ZnGaInO4 in P2/m, Se_O, Ga and Zn ordered in rows, charge +1, spin 1/2, on the O site with 2 Ga and 2 Zn at a mean 2.03 Å, about Cs symmetry, nucleus: Se with 2 Ga at 2.33 Å and 2 Zn at 2.35 to 2.51 Å, part of the defect and with the most spin by HSE06 (remark: this charge is never the stable one; the isotropic part lacks core polarization; in a test radical the isotropic part was over 25% off the all-electron value) -> isotropic part of the ⁷⁷Se hyperfine interaction 79.5 MHz, uniaxial hyperfine parameter (A∥ − A_iso)/2 of selenium-77 334 MHz